wurtzite gallium(III) nitride (No. 186), F_N-Mn_Ga, charge +1, spin 5/2, about Cs symmetry, nucleus: N with 3 Ga at 1.90 to 1.92 Å and 1 Mn at 2.03 Å, 2.03 Å from the atom with the most spin by HSE => smallest-magnitude principal value of the ¹⁴N hyperfine tensor 0.28 MHz, ¹⁴N HFC principal value A_ii (second largest in magnitude) 0.52 MHz, largest-magnitude principal value of the ¹⁴N hyperfine tensor 1.28 MHz, core spin-polarisation contribution to the ¹⁴N Fermi contact term -0.25 MHz
wurtzite aluminum nitride, Y_Al-N_i, charge +1, spin 1, about C1 symmetry, nucleus: N with 1 N at 1.25 Å, 2 Al at 1.88 to 1.95 Å and 1 Y at 2.39 Å, part of the defect, 1.25 Å from the atom with the most spin by HSE => smallest-magnitude principal value of the ¹⁴N hyperfine tensor -11.3 MHz, ¹⁴N HFC principal value A_ii (second largest in magnitude) 13.9 MHz, largest-magnitude principal value of the ¹⁴N hyperfine tensor 21.0 MHz, core spin-polarisation contribution to the ¹⁴N Fermi contact term -18.3 MHz